Simulation summary

chlorine at the Σ11 (113)[1-10] symmetric tilt boundary of body-centered cubic W, W substitutional site, 1.4 Å off the boundary plane, 1 solute/1.00 nm² by DFT-r2SCAN (remark: this method missed its lab check; the solute relaxes over 1 Å off that site) → segregation energy ΔE_seg from a bulk W substitutional site (negative if bound) -2.56 eV